First-principles data

trigonal ZrNb2MoN4 (P3m1, #156) by GGA-PBEsol => enthalpy of formation -1.18 eV per atom
orthorhombic KNi2Sb2P2 (Immm, #71) by LDA (remark: doubtful: it includes the strain energy of another functional's geometry) => enthalpy of formation -0.21 eV per atom
triclinic ordered Si0.625Ge0.375N2 (P-1, #2) by PET-OMat-S (machine-learned potential) => enthalpy of formation -0.25 eV per atom
Ni2PtAg5 (Cmmm) by GGA-PBEsol => enthalpy of formation 0.16 eV per atom
orthorhombic Ru2SnPb3 (Fmm2, #42) by BLYP => enthalpy of formation 0.29 eV per atom
Ta3W3Mo2 (Immm) by HSE (remark: doubtful: it includes the strain energy of another functional's geometry) => enthalpy of formation -0.12 eV per atom
orthorhombic Pd4Ag2Hg (Immm, #71) by HSE => enthalpy of formation -0.19 eV per atom
monoclinic Sr2CaTaO6 (C2/m, #12) by r²SCAN => enthalpy of formation -3.06 eV per atom